Relaxed structures from a DFT study of Os on Ta's site at the 1/2⟨111⟩ 71° mixed dislocation in Ta (Im-3m)

They can include metastable forms and reference structures, such as a clean host or a free molecule. Learned potentials proposed many of the starting structures, and made any amorphous part.

The defect in the dipole's cell (OsTa413), relaxed in PBEsol with the first 231 atoms held:
414
Lattice="30.8487 0 -0.4737 1.2608 27.9065 0.4453 0 0 8.5265" pbc="T T T"
Ta 14.874 15.332 0.028
Ta 7.152 10.682 0.148
Ta 10.999 13.112 0.087
Ta 7.092 15.407 0.147
Ta 19.155 22.257 0.098
Ta 10.897 8.396 0.165
Ta 3.28 12.8 0.208
Ta 23.549 24.294 0.231
Ta 4.018 3.467 0.433
Ta 8.194 5.916 0.442
Ta 27.9 21.998 0.473
Ta 8.321 1.388 0.553
Ta 12.544 3.618 0.685
Ta 25.194 19.517 0.75
Ta 13.573 13.009 0.996
Ta 13.613 17.757 0.997
Ta 17.624 19.985 0.979
Ta 9.647 20.142 1.04
Ta 5.534 22.376 1.026
Ta 13.698 22.417 1.038
Ta 1.227 24.447 0.955
Ta 9.606 24.735 1.019
Ta 5.402 26.893 0.951
Ta 6.077 8.172 1.098
Ta 9.707 10.812 1.052
Ta 5.829 12.969 1.112
Ta 9.69 15.467 1.05
Ta 5.74 17.719 1.105
Ta 21.946 22.139 1.067
Ta 17.883 24.565 1.094
Ta 13.751 26.983 1.077
Ta 1.963 15.114 1.179
Ta 1.703 19.909 1.154
Ta 26.382 24.253 1.28
Ta 2.677 1.157 1.415
Ta 6.875 3.611 1.431
Ta 30.835 22.162 1.491
Ta 11.108 1.388 1.567
Ta 11.217 5.923 1.664
Ta 31.465 17.425 1.678
Ta 27.564 19.526 1.82
Ta 8.526 8.387 1.937
Ta 16.213 17.662 1.913
Ta 20.225 19.872 1.871
Ta 4.061 24.584 1.924
Ta 8.203 26.988 1.936
Ta 12.26 10.707 1.957
Ta 8.401 13.1 2.016
Ta 12.291 15.434 1.957
Ta 8.356 17.796 2.011
Ta 4.319 20.026 2.043
Ta 12.322 20.127 1.968
Ta 16.417 22.349 1.992
Ta 8.263 22.433 1.974
Ta 12.353 24.729 1.994
Ta 4.626 10.489 2.079
Ta 4.515 15.278 2.082
Ta 24.877 21.99 2.094
Ta 20.705 24.43 2.068
Ta 16.543 26.885 2.065
Ta 5.258 5.752 2.266
Ta 29.218 24.302 2.327
Ta 5.515 1.293 2.397
Ta 9.711 3.66 2.478
Ta 13.907 1.295 2.568
Ta 22.75 19.713 2.738
Ta 30.013 19.743 2.659
Ta 2.568 26.757 2.815
Ta 10.998 13.112 2.929
Ta 14.874 15.332 2.871
Ta 10.988 17.809 2.925
Ta 14.983 20.069 2.899
Ta 2.786 22.284 2.927
Ta 19.155 22.257 2.94
Ta 10.982 22.448 2.926
Ta 6.848 24.683 2.892
Ta 10.978 27.022 2.926
Ta 10.897 8.396 3.007
Ta 7.152 10.682 2.99
Ta 7.092 15.407 2.989
Ta 3.157 17.596 3.046
Ta 6.974 20.103 2.959
Ta 15.106 24.668 2.965
Ta 3.28 12.8 3.051
Ta 23.549 24.294 3.073
Ta 4.018 3.467 3.275
Ta 8.194 5.916 3.284
Ta 27.9 21.998 3.315
Ta 8.321 1.388 3.396
Ta 12.544 3.618 3.527
Ta 25.193 19.517 3.592
Ta 13.573 13.009 3.838
Ta 13.613 17.757 3.839
Ta 17.624 19.985 3.821
Ta 1.227 24.447 3.798
Ta 5.402 26.893 3.793
Ta 6.078 8.172 3.94
Ta 9.707 10.812 3.894
Ta 9.69 15.466 3.893
Ta 5.74 17.719 3.947
Ta 9.647 20.142 3.882
Ta 21.946 22.139 3.909
Ta 5.534 22.376 3.869
Ta 13.698 22.417 3.88
Ta 17.883 24.565 3.937
Ta 9.606 24.735 3.861
Ta 13.751 26.983 3.919
Ta 5.829 12.969 3.954
Ta 1.963 15.114 4.021
Ta 1.703 19.909 3.996
Ta 26.382 24.253 4.122
Ta 2.677 1.157 4.257
Ta 6.875 3.611 4.273
Ta 30.835 22.162 4.333
Ta 11.108 1.388 4.409
Ta 11.216 5.923 4.506
Ta 31.465 17.425 4.52
Ta 27.564 19.526 4.662
Ta 20.225 19.872 4.714
Ta 8.527 8.387 4.779
Ta 12.26 10.707 4.799
Ta 12.291 15.434 4.799
Ta 16.213 17.662 4.755
Ta 12.322 20.127 4.81
Ta 16.417 22.349 4.834
Ta 8.263 22.433 4.816
Ta 4.061 24.584 4.767
Ta 12.353 24.729 4.836
Ta 8.203 26.988 4.778
Ta 4.626 10.489 4.921
Ta 8.401 13.1 4.858
Ta 4.515 15.278 4.924
Ta 8.356 17.796 4.853
Ta 4.319 20.026 4.885
Ta 24.877 21.99 4.937
Ta 20.705 24.43 4.911
Ta 16.543 26.885 4.907
Ta 5.258 5.752 5.108
Ta 5.515 1.293 5.239
Ta 29.218 24.302 5.169
Ta 9.711 3.66 5.32
Ta 13.907 1.295 5.41
Ta 30.013 19.743 5.501
Ta 22.75 19.713 5.581
Ta 14.874 15.332 5.713
Ta 14.984 20.069 5.741
Ta 6.848 24.683 5.734
Ta 2.568 26.757 5.657
Ta 10.897 8.396 5.849
Ta 7.152 10.682 5.833
Ta 10.999 13.113 5.771
Ta 7.092 15.407 5.831
Ta 10.988 17.809 5.767
Ta 6.974 20.103 5.801
Ta 2.786 22.284 5.769
Ta 19.155 22.257 5.782
Ta 10.982 22.448 5.768
Ta 15.106 24.668 5.807
Ta 10.978 27.022 5.768
Ta 3.28 12.8 5.893
Ta 3.157 17.596 5.889
Ta 23.549 24.295 5.915
Ta 4.018 3.467 6.117
Ta 8.194 5.916 6.127
Ta 8.321 1.388 6.238
Ta 27.899 21.998 6.158
Ta 12.544 3.618 6.369
Ta 25.194 19.517 6.434
Ta 1.227 24.447 6.64
Ta 5.402 26.893 6.635
Ta 9.707 10.812 6.736
Ta 13.573 13.009 6.68
Ta 9.69 15.467 6.735
Ta 13.613 17.757 6.681
Ta 17.624 19.985 6.663
Ta 9.647 20.142 6.724
Ta 5.534 22.376 6.711
Ta 13.698 22.417 6.722
Ta 9.606 24.735 6.703
Ta 6.077 8.172 6.782
Ta 5.829 12.969 6.796
Ta 5.74 17.719 6.789
Ta 1.703 19.909 6.838
Ta 21.946 22.139 6.751
Ta 17.883 24.565 6.779
Ta 13.751 26.983 6.761
Ta 1.963 15.114 6.864
Ta 26.382 24.253 6.964
Ta 2.677 1.157 7.099
Ta 6.875 3.611 7.115
Ta 30.835 22.162 7.175
Ta 11.108 1.388 7.251
Ta 11.217 5.923 7.347
Ta 31.465 17.425 7.362
Ta 27.564 19.526 7.504
Ta 8.527 8.387 7.621
Ta 12.26 10.707 7.641
Ta 12.291 15.434 7.642
Ta 16.213 17.662 7.598
Ta 20.225 19.872 7.555
Ta 4.061 24.584 7.609
Ta 8.203 26.988 7.62
Ta 8.401 13.1 7.7
Ta 8.356 17.796 7.695
Ta 4.319 20.026 7.727
Ta 12.322 20.127 7.653
Ta 16.417 22.349 7.676
Ta 8.263 22.433 7.659
Ta 12.353 24.729 7.678
Ta 16.543 26.885 7.75
Ta 4.626 10.49 7.763
Ta 4.515 15.278 7.767
Ta 24.877 21.99 7.778
Ta 20.705 24.43 7.752
Ta 5.258 5.752 7.95
Ta 29.218 24.303 8.01
Ta 5.515 1.293 8.081
Ta 9.712 3.66 8.162
Ta 13.907 1.295 8.252
Ta 30.014 19.743 8.343
Ta 22.751 19.713 8.422
Ta 2.568 26.757 8.5
Ta 10.988 17.809 8.61
Ta 6.974 20.103 8.643
Ta 14.983 20.069 8.584
Ta 2.786 22.284 8.612
Ta 10.982 22.448 8.611
Ta 6.848 24.683 8.577
Ta 15.106 24.668 8.65
Ta 10.978 27.022 8.611
Ta 3.157 17.596 8.731
Ta 22.343 0.932 -0.166
Ta 18.215 3.349 -0.182
Ta 30.35 10.193 -0.194
Ta 30.262 14.943 -0.197
Ta 26.484 3.179 -0.097
Ta 22.404 5.508 -0.13
Ta 30.554 5.539 -0.116
Ta 26.432 7.774 -0.132
Ta 18.469 7.926 -0.057
Ta 22.486 10.143 -0.092
Ta 26.402 12.445 -0.13
Ta 22.52 14.897 -0.086
Ta 30.69 1.022 -0.036
Ta 14.782 10.531 0.032
Ta 18.662 12.708 -0.029
Ta 3.538 8.005 0.232
Ta 19.364 26.752 0.203
Ta 27.772 26.526 0.362
Ta 16.732 1.162 0.709
Ta 25.114 0.894 0.834
Ta 20.989 3.245 0.784
Ta 25.103 5.478 0.836
Ta 16.942 5.657 0.82
Ta 29.118 7.81 0.79
Ta 25.099 10.092 0.835
Ta 28.998 12.502 0.769
Ta 25.092 14.795 0.83
Ta 28.939 17.229 0.767
Ta 29.241 3.233 0.867
Ta 21.123 7.846 0.861
Ta 17.314 10.372 0.938
Ta 21.219 12.575 0.877
Ta 17.433 15.197 0.939
Ta 21.311 17.377 0.881
Ta 13.342 8.198 1.019
Ta 2.086 10.318 1.183
Ta 22.187 26.617 1.189
Ta 2.457 5.63 1.302
Ta 30.577 26.622 1.362
Ta 19.552 1.029 1.688
Ta 15.393 3.483 1.69
Ta 27.728 10.113 1.745
Ta 27.688 14.807 1.742
Ta 27.886 0.931 1.823
Ta 23.742 3.195 1.763
Ta 27.817 5.484 1.782
Ta 19.686 5.571 1.765
Ta 23.772 7.787 1.828
Ta 19.887 10.24 1.845
Ta 23.804 12.466 1.798
Ta 19.974 15.048 1.846
Ta 23.832 17.201 1.8
Ta 15.873 8.04 1.887
Ta 16.12 12.859 1.907
Ta 0.725 12.634 2.148
Ta 0.924 7.887 2.183
Ta 24.985 26.527 2.19
Ta 1.18 3.331 2.306
Ta 30.262 14.943 2.645
Ta 22.344 0.938 2.679
Ta 26.476 3.193 2.746
Ta 18.22 3.352 2.662
Ta 22.393 5.49 2.704
Ta 30.55 5.542 2.728
Ta 14.151 5.774 2.692
Ta 26.456 7.774 2.701
Ta 22.476 10.165 2.743
Ta 30.347 10.19 2.65
Ta 26.396 12.432 2.714
Ta 26.384 17.097 2.706
Ta 30.688 1.023 2.806
Ta 18.484 7.928 2.786
Ta 18.664 12.706 2.815
Ta 22.519 14.893 2.758
Ta 18.781 17.537 2.82
Ta 14.783 10.531 2.875
Ta 19.364 26.753 3.046
Ta 3.538 8.005 3.075
Ta 27.772 26.528 3.205
Ta 16.734 1.164 3.552
Ta 20.997 3.256 3.634
Ta 29.107 7.812 3.639
Ta 28.995 12.502 3.609
Ta 28.939 17.229 3.608
Ta 25.114 0.899 3.673
Ta 29.237 3.236 3.707
Ta 25.082 5.518 3.691
Ta 16.948 5.659 3.661
Ta 21.169 7.849 3.716
Ta 25.077 10.057 3.688
Ta 21.222 12.571 3.724
Ta 25.093 14.792 3.67
Ta 21.311 17.376 3.723
Ta 17.316 10.369 3.778
Ta 17.434 15.196 3.781
Ta 13.342 8.198 3.861
Ta 2.083 10.318 4.025
Ta 22.188 26.62 4.031
Ta 2.454 5.63 4.144
Ta 30.577 26.622 4.203
Ta 19.555 1.033 4.531
Ta 15.394 3.483 4.531
Ta 23.741 3.203 4.605
Ta 27.812 5.491 4.624
Ta 19.696 5.575 4.608
Os 23.773 7.792 4.627
Ta 27.723 10.111 4.586
Ta 23.801 12.461 4.641
Ta 27.688 14.808 4.585
Ta 23.832 17.2 4.641
Ta 27.886 0.931 4.666
Ta 15.873 8.04 4.73
Ta 19.894 10.244 4.686
Ta 16.121 12.858 4.748
Ta 19.976 15.044 4.688
Ta 0.919 7.888 5.027
Ta 0.725 12.633 4.99
Ta 24.985 26.529 5.032
Ta 1.179 3.332 5.147
Ta 22.344 0.936 5.521
Ta 18.22 3.353 5.504
Ta 22.429 5.549 5.541
Ta 14.153 5.773 5.533
Ta 26.39 7.778 5.541
Ta 30.347 10.191 5.493
Ta 26.398 12.437 5.548
Ta 30.261 14.941 5.487
Ta 26.384 17.097 5.548
Ta 30.689 1.024 5.648
Ta 26.478 3.189 5.58
Ta 30.55 5.541 5.57
Ta 18.481 7.929 5.618
Ta 22.506 10.109 5.583
Ta 22.52 14.894 5.6
Ta 14.784 10.531 5.717
Ta 18.665 12.708 5.657
Ta 18.781 17.537 5.662
Ta 3.539 8.005 5.917
Ta 19.363 26.752 5.888
Ta 27.771 26.528 6.046
Ta 16.735 1.163 6.394
Ta 25.114 0.899 6.516
Ta 29.236 3.236 6.549
Ta 20.999 3.258 6.467
Ta 25.116 5.459 6.528
Ta 16.948 5.659 6.502
Ta 29.103 7.81 6.473
Ta 25.109 10.114 6.527
Ta 28.994 12.501 6.452
Ta 25.093 14.791 6.512
Ta 28.939 17.229 6.451
Ta 21.101 7.846 6.554
Ta 17.317 10.368 6.62
Ta 21.224 12.564 6.56
Ta 17.434 15.198 6.623
Ta 21.311 17.376 6.566
Ta 13.343 8.198 6.703
Ta 2.084 10.318 6.866
Ta 22.186 26.619 6.872
Ta 2.455 5.631 6.986
Ta 30.577 26.623 7.045
Ta 19.555 1.032 7.373
Ta 23.736 3.196 7.445
Ta 15.392 3.483 7.372
Ta 19.69 5.567 7.449
Ta 23.772 7.787 7.427
Ta 27.728 10.109 7.427
Ta 27.69 14.812 7.427
Ta 27.889 0.927 7.509
Ta 27.82 5.487 7.466
Ta 19.887 10.244 7.527
Ta 23.801 12.467 7.483
Ta 19.976 15.044 7.531
Ta 23.832 17.201 7.483
Ta 15.869 8.04 7.572
Ta 16.122 12.859 7.591
Ta 0.726 12.634 7.831
Ta 0.919 7.888 7.869
Ta 24.985 26.527 7.873
Ta 1.18 3.332 7.989
Ta 14.149 5.773 8.376
Ta 26.384 17.099 8.39
Ta 18.781 17.537 8.504

The defect in the perfect supercell (OsTa215), relaxed in PBEsol with the first 36 atoms held:
216
Lattice="21.4369 0 -0.9474 12.0583 20.8855 0 0 0 8.5265" pbc="T T T"
Ta 8.039 9.283 0
Ta 12.058 11.603 0
Ta 24.117 13.924 0
Ta 20.097 16.244 0
Ta 10.719 9.283 0.947
Ta 6.699 11.603 0.947
Ta 18.757 13.924 0.947
Ta 22.777 16.244 0.947
Ta 9.379 6.962 1.895
Ta 9.379 11.603 1.895
Ta 21.437 13.924 1.895
Ta 21.437 18.565 1.895
Ta 8.039 9.283 2.842
Ta 12.058 11.603 2.842
Ta 24.117 13.924 2.842
Ta 20.097 16.244 2.842
Ta 10.719 9.283 3.79
Ta 6.699 11.603 3.79
Ta 18.757 13.924 3.79
Ta 22.777 16.244 3.79
Ta 9.379 6.962 4.737
Ta 9.379 11.603 4.737
Ta 21.437 13.924 4.737
Ta 21.437 18.565 4.737
Ta 8.039 9.283 5.684
Ta 12.058 11.603 5.684
Ta 24.117 13.924 5.684
Ta 20.097 16.244 5.684
Ta 10.719 9.283 6.632
Ta 6.699 11.603 6.632
Ta 18.757 13.924 6.632
Ta 22.777 16.244 6.632
Ta 9.379 6.962 7.579
Ta 9.379 11.603 7.579
Ta 21.437 13.924 7.579
Ta 21.437 18.565 7.579
Ta 21.409 0.049 -0.932
Ta 25.452 6.958 -0.947
Ta 8.037 0 0
Ta 16.093 0.009 0
Ta 4.007 2.321 -0.002
Ta 12.064 2.321 0.002
Os 20.096 2.32 -0.001
Ta 8.037 4.641 0
Ta 16.094 4.632 0
Ta 24.101 4.633 -0.001
Ta 20.098 6.943 0
Ta 12.062 6.96 0
Ta 16.081 9.278 -0.003
Ta 24.114 9.277 0.002
Ta 20.098 11.598 0
Ta 8.04 13.927 -0.001
Ta 16.077 13.924 -0.001
Ta 28.139 16.25 -0.003
Ta 12.057 16.252 0
Ta 16.072 18.57 0
Ta 24.12 18.567 0
Ta 32.155 18.585 -0.001
Ta 2.664 0.009 0.947
Ta 10.721 0 0.947
Ta 18.785 0.05 0.93
Ta 6.694 2.321 0.945
Ta 14.75 2.321 0.948
Ta 22.721 2.32 0.932
Ta 10.721 4.641 0.947
Ta 18.785 4.592 0.93
Ta 6.696 6.96 0.947
Ta 14.744 6.957 0.946
Ta 22.771 6.952 0.948
Ta 18.758 9.275 0.946
Ta 14.738 11.603 0.948
Ta 22.776 11.601 0.948
Ta 10.718 13.929 0.947
Ta 26.796 13.924 0.947
Ta 14.735 16.249 0.949
Ta 30.816 16.252 0.946
Ta 18.754 18.567 0.947
Ta 26.801 18.569 0.946
Ta 5.353 0.004 1.894
Ta 13.405 0.004 1.895
Ta 9.379 2.32 1.895
Ta 17.408 2.319 1.909
Ta 5.352 4.638 1.894
Ta 13.405 4.638 1.896
Ta 21.441 4.648 1.905
Ta 17.427 6.947 1.885
Ta 25.45 6.958 1.896
Ta 5.357 9.28 1.896
Ta 13.4 9.281 1.893
Ta 21.437 9.275 1.895
Ta 17.418 11.602 1.894
Ta 25.455 11.602 1.896
Ta 13.397 13.927 1.895
Ta 17.415 16.248 1.895
Ta 25.459 16.245 1.893
Ta 13.392 18.575 1.895
Ta 29.484 18.58 1.884
Ta 8.037 0.001 2.841
Ta 16.088 0.004 2.841
Ta 4.002 2.32 2.833
Ta 12.059 2.321 2.846
Ta 20.097 2.32 2.8
Ta 8.037 4.64 2.841
Ta 16.088 4.637 2.841
Ta 24.108 4.634 2.841
Ta 12.061 6.961 2.841
Ta 20.096 6.951 2.841
Ta 16.081 9.278 2.84
Ta 24.116 9.282 2.846
Ta 20.097 11.601 2.841
Ta 8.039 13.926 2.841
Ta 16.077 13.925 2.842
Ta 28.139 16.25 2.84
Ta 12.057 16.253 2.843
Ta 16.072 18.569 2.843
Ta 24.12 18.566 2.841
Ta 32.153 18.576 2.842
Ta 12.062 20.876 2.855
Ta 2.671 0.007 3.788
Ta 10.718 0 3.789
Ta 18.763 0.012 3.784
Ta 6.692 2.321 3.787
Ta 14.738 2.319 3.797
Ta 22.763 2.32 3.783
Ta 10.718 4.641 3.79
Ta 18.765 4.63 3.783
Ta 6.697 6.96 3.789
Ta 14.74 6.96 3.787
Ta 22.776 6.961 3.797
Ta 18.759 9.28 3.786
Ta 14.739 11.602 3.789
Ta 22.776 11.602 3.79
Ta 10.718 13.927 3.789
Ta 26.798 13.926 3.788
Ta 14.737 16.245 3.793
Ta 18.756 18.566 3.788
Ta 26.799 18.567 3.786
Ta 5.356 0.001 4.734
Ta 13.401 0 4.739
Ta 21.43 0.012 4.742
Ta 9.379 2.321 4.737
Ta 17.431 2.321 4.742
Ta 5.356 4.641 4.734
Ta 13.401 4.641 4.739
Ta 21.431 4.629 4.742
Ta 17.418 6.962 4.729
Ta 5.358 9.282 4.738
Ta 13.399 9.281 4.736
Ta 21.437 9.279 4.739
Ta 17.419 11.602 4.736
Ta 25.455 11.601 4.738
Ta 13.397 13.925 4.738
Ta 9.379 16.248 4.734
Ta 17.417 16.245 4.737
Ta 25.457 16.245 4.736
Ta 13.398 18.565 4.744
Ta 29.477 18.565 4.729
Ta 8.039 0 5.684
Ta 16.087 0.007 5.685
Ta 4.019 2.322 5.676
Ta 12.065 2.32 5.686
Ta 20.097 2.321 5.725
Ta 8.039 4.641 5.684
Ta 16.087 4.634 5.685
Ta 24.106 4.637 5.685
Ta 4.017 6.96 5.687
Ta 12.06 6.96 5.685
Ta 20.1 6.951 5.684
Ta 16.079 9.282 5.681
Ta 24.114 9.277 5.686
Ta 20.098 11.6 5.685
Ta 8.04 13.925 5.683
Ta 16.077 13.924 5.685
Ta 12.057 16.247 5.688
Ta 28.137 16.245 5.68
Ta 16.076 18.567 5.687
Ta 24.119 18.566 5.685
Ta 32.156 18.576 5.684
Ta 2.67 0.005 6.631
Ta 10.72 0.002 6.632
Ta 6.699 2.321 6.628
Ta 14.755 2.321 6.64
Ta 10.721 4.64 6.633
Ta 18.754 4.65 6.618
Ta 22.769 6.948 6.641
Ta 6.696 6.961 6.633
Ta 14.744 6.957 6.63
Ta 18.759 9.274 6.63
Ta 14.739 11.602 6.632
Ta 22.777 11.601 6.633
Ta 10.719 13.926 6.633
Ta 26.797 13.925 6.631
Ta 14.735 16.249 6.633
Ta 30.816 16.253 6.631
Ta 18.755 18.566 6.633
Ta 26.803 18.569 6.63
Ta 30.812 20.879 6.619
Ta 5.353 0.004 7.578
Ta 13.405 0.004 7.579
Ta 1.349 2.323 7.563
Ta 9.379 2.321 7.578
Ta 17.473 2.321 7.593
Ta 5.352 4.637 7.578
Ta 13.405 4.638 7.58
Ta 21.409 4.591 7.596
Ta 17.424 6.952 7.578
Ta 5.357 9.281 7.581
Ta 13.4 9.279 7.578
Ta 21.437 9.275 7.58
Ta 17.419 11.601 7.578
Ta 25.456 11.603 7.58
Ta 13.398 13.925 7.58
Ta 17.416 16.246 7.581
Ta 25.459 16.247 7.578
Ta 13.389 18.58 7.588
Ta 29.481 18.575 7.578
